Calculated properties

At the PET-OMAD-S (machine-learned potential) level, Ti3Te (P63/mmc) shows a structural energy difference relative to the Pm-3n form of 111.5 meV atom⁻¹.
According to WC, Nb3Pd (Cmmm, orthorhombic) (remark: doubtful: it includes the strain energy of another functional's geometry) has a structural energy difference relative to the Pm-3n form of -21.48 meV atom⁻¹.
At the hybrid DFT (HSE06) level, Nb3Rh (Fm-3m) (remark: doubtful: it includes the strain energy of another functional's geometry) shows a structural energy difference relative to the Pm-3n form of 115.8 meV atom⁻¹.